With r2SCAN, we obtain for an In atom (bonded to 6 O; 3.93 Å from the defect) at an O vacancy holding two H (charge 0; as two H on metals; the missing O was bonded to 2 In and 2 Ga; nearest metals Ga at 1.8 Å, In at 2.1 Å, Ga at 2.4 Å, In at 2.5 Å and In at 3.6 Å) in amorphous InGaZnO4 (cooled at 270 K/ps) (remark: not checked against measurements; a learned potential made the glass; with the core hole its sign may differ) a ΔEB(In 1s, initial state) with respect to the pristine-film In average of -0.17 eV and an initial-state indium 1s core-electron binding energy minus that of the same atom without the defect of 0.02 eV.